crystal	space group	case	functional	remark	principal ²⁷Al hyperfine value (smallest in size) [MHz]	principal ²⁷Al hyperfine value (middle in size) [MHz]	principal ²⁷Al hyperfine value (largest in size) [MHz]
corundum (aluminum(III) oxide)	-	Mg_{Al} defect, charge 0, spin 1/2, about C1 symmetry, nucleus: Al with 6 O at 1.85 to 1.95 Å, 1.94 Å from the atom with the most spin	HSE	the isotropic part lacks core polarization	-12.9	-15.7	-15.8
wurtzite AlN	P63mc	C on Al's site, charge 0, spin 1/2, about Cs symmetry, nucleus: Al with 4 N at 1.87 to 1.94 Å, 2.76 Å from the atom with the most spin, mean of 2 alike	HSE	the isotropic part lacks core polarization	14.4	15.2	19.5